formula  symmetry  system  theory  remark  result
4H-SiC  P63mc  As on Si's site next to interstitial N, in its lowest form at each charge  DD-r2SCAN  not checked against measurements  relaxation volume (charge 0) 11.9 Å³; slope of the formation energy with tensile biaxial strain in the (001) plane (charge 0) -435 meV/%; slope of the formation energy with tensile strain under uniaxial stress along [100] (charge 0, minimum over orientations) -249 meV/%; slope of the formation energy with tensile strain under uniaxial stress along [100] (charge 0, maximum over orientations) -56 meV/%
sapphire (aluminum oxide)  -  La–La complex (La_Al–La_Al), global-minimum configuration found for each charge state  DD-r2SCAN  not checked against measurements  relaxation volume (charge -1, Fermi level at the valence band top) 38.5 Å³; relaxation volume (charge -1, Fermi level at the conduction band bottom) 30.5 Å³
monoclinic HfO2  P21/c  Lu on Hf's site next to Y on Hf's site, in its lowest form at each charge  r²SCAN  the pair may not be bound; not checked against measurements  relaxation volume (charge -2, Fermi level at the valence band top) 14.2 Å³; relaxation volume (charge -2, Fermi level at the conduction band bottom) 12.4 Å³; slope of the formation energy with tensile biaxial strain in the (001) plane (charge -2, Fermi level at the valence band top) -270 meV/%; slope of the formation energy with tensile strain under uniaxial stress along [100] (charge -2, Fermi level at the valence band top) -150 meV/%